IGZO (ZnInGaO4) (space group R3m); r2SCAN meta-GGA; lattice thermal conductivity in its best direction at 300 K by the Boltzmann equation in r2SCAN 25.22 W/(m K)